First-principles data

When a neutral substitutional Cm impurity at the Cd site (Cm_Cd) in rhombohedral Cm3CdO4 (No. 166) (supercell size: 32 atoms) is calculated with PBEsol+U (remark: doubtful), the electronic density of states near the Fermi level (within about 0.4 eV) is 0.268 states/eV per atom and the spin polarization ratio near the Fermi energy is -1.72 %.

We ran HSE06 hybrid DFT on a neutral Ni-on-Hf antisite in Hf3Rh3Ni2B (P-62m) (27-atom cell) and found that its electronic density of states near the Fermi level (within about 0.4 eV) is 0.302 states/eV per atom.